compound  system  functional  remark  result
substitutional Al on the Si site at the TiSi(111)/Si(001) interface  0.56×10¹⁴ per cm²  r2SCAN  the reference site may not be converged; an idealized interface; this method failed its lab check  segregation energy from bulk Si -1.19 eV; E(solute at interface) − E(solute in bulk TiSi) -1.08 eV
interfacial C occupying Ge or Si lattice sites in the SiO₂/Si₀.₅Ge₀.₅(001) heterostructure  1.62×10¹⁴ per cm²  HSE06  an idealized interface; this method failed its lab check  E(solute at interface) − E(solute in bulk Si₀.₅Ge₀.₅) -0.96 eV; electron potential energy step due to the dopant, SiO₂ side minus Si₀.₅Ge₀.₅ side -0.02 eV
N impurity on the O site at the Au(001)/β-Ga₂O₃(100) interface  2.83×10¹⁴ per cm²  r2SCAN  an idealized interface; this method failed its lab check on Si and Ge  segregation energy from bulk β-Ga₂O₃ -1.47 eV; Schottky barrier height change for electrons relative to the clean interface 0.50 eV
In₀.₂₅Ga₀.₇₅N/GaN(0001) heterojunction with an interfacial Sb_N defect  2.85×10¹⁴ per cm²  HSE06  -  E(solute at interface) − E(solute in bulk GaN) -0.63 eV; E(solute at interface) − E(solute in bulk In₀.₂₅Ga₀.₇₅N) -0.12 eV; E(dopant in In₀.₂₅Ga₀.₇₅N) − E(dopant in GaN) -0.51 eV
C substituting for Ge or Si at the Si₀.₇₅Ge₀.₂₅/Si(110) heterointerface  1.19×10¹⁴ per cm²  HSE06  the alloy is an ordered stand-in  segregation energy from bulk Si -0.07 eV; E(solute at interface) − E(solute in bulk Si₀.₇₅Ge₀.₂₅) -0.03 eV; energy to move the dopant from the silicon interior to the Si₀.₇₅Ge₀.₂₅ interior -0.04 eV; band offset shift (Si₀.₇₅Ge₀.₂₅ − Si) -0.01 eV
Pt_Ni substitutional defect at the interface between NiAl(001) and GaAs(001)  0.78×10¹⁴ per cm²  r2SCAN  an idealized interface; this method failed its lab check on Si and Ge  E(solute at interface) − E(solute in bulk NiAl) -0.15 eV; Schottky barrier height change for electrons relative to the clean interface -0.02 eV
AlN/GaN(0001) heterojunction with an interfacial C_N defect  2.85×10¹⁴ per cm²  r2SCAN  -  E(solute at interface) − E(solute in bulk GaN) -0.03 eV; E(solute at interface) − E(solute in bulk AlN) -1.19 eV; E(dopant in AlN) − E(dopant in GaN) 1.16 eV
Cu as an interstitial at the interface of In0.5Al0.5As on In0.5Ga0.5As(001)  1.44×10¹⁴ per cm²  HSE06  -  E(solute at interface) − E(solute in bulk In₀.₅Ga₀.₅As) 0.10 eV; E(solute at interface) − E(solute in bulk In₀.₅Al₀.₅As) -0.01 eV; E(dopant in In₀.₅Al₀.₅As) − E(dopant in In₀.₅Ga₀.₅As) 0.11 eV
La_Ti substitutional defect at the Si₀.₅Ge₀.₅(001)/C49-TiSi₂(010) interface  1.62×10¹⁴ per cm²  r2SCAN  a lone dopant may differ; an idealized interface; this method failed its lab check  dopant energy at the interface minus that in bulk C49-TiSi₂ -3.54 eV; Schottky barrier height change for electrons relative to the clean interface -0.06 eV
In in place of Ge or Si at the interface of C49-TiSi2(010) on Si0.5Ge0.5(001)  1.62×10¹⁴ per cm²  HSE06  a nearly equal site gives another shift; an idealized interface; the same calculation in r2SCAN failed its lab check  E(solute at interface) − E(solute in bulk Si₀.₅Ge₀.₅) -1.09 eV; dopant energy at the interface minus that in bulk C49-TiSi₂ -1.38 eV; ΔE_part = E_bulk(C49-TiSi₂) − E_bulk(Si₀.₅Ge₀.₅) 0.30 eV; Schottky barrier height change for electrons relative to the clean interface 0.27 eV
B substituting for Si at the C54-TiSi₂(111)/Si(001) interface  1.12×10¹⁴ per cm²  r2SCAN  another sort of site lies lower; the reference site may not be converged; a lone dopant may differ; an idealized interface; this method failed its lab check  segregation energy from bulk Si -1.24 eV; interface segregation energy relative to bulk C54-TiSi₂ -1.90 eV; difference in impurity formation energy, bulk C54-TiSi₂ minus bulk Si 0.66 eV
MoSi₂(110) film on Si(001) substrate, W on the Mo site at the interface  1.12×10¹⁴ per cm²  HSE06  an idealized interface; the same calculation in r2SCAN failed its lab check  E(solute at interface) − E(solute in bulk MoSi₂) -0.04 eV; Schottky barrier height change for electrons relative to the clean interface -0.01 eV
Pb substituting for Si at the interface between GaP and the Si(001) substrate  1.69×10¹⁴ per cm²  r2SCAN  -  segregation energy from bulk Si -0.07 eV; band offset shift (GaP − Si) 0.11 eV
NiSi(001)/Si(001) interface with N substituted for Si  1.12×10¹⁴ per cm²  HSE06  another sort of site lies lower; a nearly equal site gives another shift; the contact is strongly strained; the reference site may not be converged; this method puts another site lower; an idealized interface; the same calculation in r2SCAN failed its lab check  E(solute at interface) − E(solute in bulk NiSi) -4.42 eV
substitutional P on the Si site at the PdSi(001)/Si(111) interface  1.3×10¹⁴ per cm²  HSE06  a nearly equal site gives another shift; the reference site may not be converged; an idealized interface; the same calculation in r2SCAN failed its lab check  segregation energy from bulk Si -0.71 eV; E(solute at interface) − E(solute in bulk PdSi) -0.98 eV; energy to move the dopant from the silicon interior to the PdSi interior 0.27 eV
NiSi₂(110)/Si(110) interface with Te substituted for Si  1.59×10¹⁴ per cm²  r2SCAN  an idealized interface; this method failed its lab check  segregation energy from bulk Si -1.14 eV; E(solute at interface) − E(solute in bulk NiSi₂) -1.68 eV; energy to move the dopant from the silicon interior to the NiSi₂ interior 0.53 eV; Schottky barrier height change for electrons relative to the clean interface -0.14 eV
Sc_Ni at the NiSi₂(001)/Si(001) interface  0.84×10¹⁴ per cm²  r2SCAN  another sort of site lies lower; an idealized interface; this method failed its lab check  E(solute at interface) − E(solute in bulk NiSi₂) -2.39 eV
substitutional B at the SiO₂/Si(001) interface, Si site, graded interface model  1.69×10¹⁴ per cm²  r2SCAN  a nearly equal site gives another shift; an idealized interface; this method failed its lab check  segregation energy from bulk Si -0.07 eV
C54-TiSi₂(010)/Si(001) interface with La substituted for Ti  0.67×10¹⁴ per cm²  r2SCAN  the contact is strongly strained; an idealized interface; this method failed its lab check  interface segregation energy relative to bulk C54-TiSi₂ -2.55 eV
interfacial B occupying Al or Ga lattice sites in the Al₀.₂₅Ga₀.₇₅As/GaAs(001) heterostructure  1.56×10¹⁴ per cm²  r2SCAN  -  E(solute at interface) − E(solute in bulk GaAs) -0.01 eV; E(solute at interface) − E(solute in bulk Al₀.₂₅Ga₀.₇₅As) 0.00 eV; E(dopant in Al₀.₂₅Ga₀.₇₅As) − E(dopant in GaAs) -0.01 eV; change in the band offsets of Al₀.₂₅Ga₀.₇₅As relative to GaAs 0.00 eV
SiO₂/Si(110) abrupt interface with P substituted for Si  1.59×10¹⁴ per cm²  HSE06  a nearly equal site gives another shift; an idealized interface; this method failed its lab check  segregation energy from bulk Si 0.00 eV
TiSi(101) film on Si(001) substrate, Pd on the Ti site at the interface  0.84×10¹⁴ per cm²  r2SCAN  another sort of site lies lower; an idealized interface; this method failed its lab check  E(solute at interface) − E(solute in bulk TiSi) -0.29 eV; Schottky barrier height change for electrons relative to the clean interface 0.00 eV
Ga in place of Ge or Si at the interface of Si0.75Ge0.25 on Si(001)  0.84×10¹⁴ per cm²  r2SCAN  the alloy is an ordered stand-in  segregation energy from bulk Si -0.11 eV; E(solute at interface) − E(solute in bulk Si₀.₇₅Ge₀.₂₅) 0.05 eV
B in place of Al or Ga at the interface of Al0.5Ga0.5As on GaAs(001)  0.78×10¹⁴ per cm²  r2SCAN  -  E(solute at interface) − E(solute in bulk GaAs) 0.00 eV; E(solute at interface) − E(solute in bulk Al₀.₅Ga₀.₅As) -0.05 eV; change in the band offsets of Al₀.₅Ga₀.₅As relative to GaAs 0.00 eV